Formula, Space group, Case, Functional, Remark, Result
PrScSb, I4/mmm, -, PBEsol+SOC, -, magnetic moment 1.24 μB per atom
Ag3AlGa2S6, P31c, +2.4% axial strain along [11-20] at fixed cross-section, r²SCAN, -, mean distance to the nearest neighbour 2.428 Å; shortest distance from Ag to its first shell of neighbours 2.428 Å; longest distance from Ag to its first shell of neighbours 2.836 Å
InGa2Al3As6, P3m1, with the lattice vectors of InGa2Al3P6, GGA-PBEsol, -, elastic constant C33 195.6 GPa; elastic constant C44 25.29 GPa; Poisson's ratio (Hill average) 0.362; longitudinal speed of sound in a polycrystal 5.463 km/s; transverse speed of sound in a polycrystal 2.541 km/s; elastic Debye temperature 308.3 K
Ba3Cu6SiGe2, C2/m, "+2.25% biaxial strain in the (001) plane, other dimensions held", HSE06, -, calculated band gap 0.00 eV
In5CN4, I4/m, (110) in-plane biaxial strain of +1.5%, GAM, -, density of states within about 0.2 eV of the Fermi level 0.519 states/eV per atom
V2W2C3, C2/m, with the lattice vectors of V2Cr2C3, AM05, -, density of states within about 0.2 eV of the Fermi level 0.501 states/eV per atom
Ca4HgPb2, R-3m, -, GGA-PBEsol, -, shear modulus (Hill average) 23.49 GPa; Young's modulus (Hill average) 57.45 GPa; elastic constant C11 67.28 GPa; elastic constant C12 19.32 GPa; elastic constant C13 17.85 GPa; elastic constant C33 66.30 GPa
InGaSSe, Pmn21, -, LDA, doubtful: it relaxed to a cell whose proportions differ from the given one's by over 8%, hole mass (harmonic mean over directions) 0.374 m_e
C15b MgLaNi4, -, (001) in-plane biaxial strain of +3%, GGA-PBEsol, -, "density of states within about 0.2 eV of the Fermi level 0.994 states/eV per atom; energy relative to the unstrained cell 11.62 meV/atom; mean in-plane stress, positive in tension 4.236 GPa"
Cu2SnS2Se, Cmc21, -, HSE06, -, calculated band gap 0.58 eV
Ti3SnN, Cmcm, -, MACE-MPA-0 (machine-learned potential), -, formation energy -1.01 eV per atom
Nb2SbO7F, Cmmm, -, SevenNet-l3i5 (machine-learned potential), -, lowest optical phonon at the zone centre (negative if imaginary) -189.7 cm⁻¹